DFT results

crystal, system, theory, remark, log10 of the Ru(0001)/SiOCH uptake rate ratio at 250 °C, log10 of the Ru(0001)/SiOCH uptake rate ratio at 350 °C
"bare Ru(0001) versus methylated amorphous SiO2 (a model of SiOCH), with 2.8 Si-CH3 and 1.4 OH per nm²", "initial uptake of bis(ethylcyclopentadienyl)ruthenium after the inhibitor diethyl disulfide (100 Pa; a full layer wherever it stays), precursor pressure of 10 Pa", transition-state theory on rev-vdW-DF2//r²SCAN+rVV10 (no better than guessing on published processes), "this method missed its lab check on sticking probabilities; first steps on ideal surfaces, not a film's selectivity; one patch of a glass that a learned potential made; the slab may have a lower form; this approach missed its lab check on selectivity; uptake on Ru(0001) is rough; uptake on SiOCH may be too high", 10.1, 7.7